DFT results

α-cristobalite SiO2(101) with 4.9 single silanols per nm², band of the Si-O stretch of O bonded to Hf and Si (mixed with the Hf-O stretch of O bonded to Hf and Si; one mode per cell) at the reacting site before the step O-HfCl3* + glycol → O-HfCl2(OCH2CH2OH)* + HCl (earlier: HfCl4 binds at O-H and loses Cl as HCl), 1.6 nm² cell
functional: rev-vdW-DF2
d$_{avg}$ of the bonds involved in the stretching mode: 1.631 Å